Q: What does the study of a defect (r²SCAN, against HSE06's band edges) give for a Co interstitial defect in HgAg<sub>2</sub>SiTe<sub>4</sub> (I-42m)?
A: The defect's formation energy in mid-gap, under the growth that favours it is 1.79 eV and the interstitial's formation energy in mid-gap, from its element is 1.16 eV.

Q: What does r2SCAN meta-GGA give for Cu<sub>2</sub>Pd<sub>2</sub>H (P4/mmm)?
A: The density is 10.13 g/cm³, the energy above competing phases is 19 meV/atom, the cohesive energy is 3.76 eV/atom and the states at Fermi level is 0.25 per eV per atom.

Q: What does the study of a defect (r²SCAN, against HSE06's band edges) give for a Fe interstitial defect in Sr<sub>2</sub>GeO<sub>4</sub> (Pna2<sub>1</sub>)?
A: The defect's formation energy in mid-gap, under the growth that favours it is 2.04 eV and the interstitial's formation energy in mid-gap, from its element is 2.04 eV.

Task: estimate the r²SCAN+rVV10 result for InSbSe (C2/m).
Answer: energy of formation -0.21 eV/atom